Simulation summary

GGA-PBEsol run on CaZn2P2 in P-3m1, -3% biaxial strain in the (10-10) plane (remark: without LO-TO splitting) finished: top zone-centre optical mode = 321 1/cm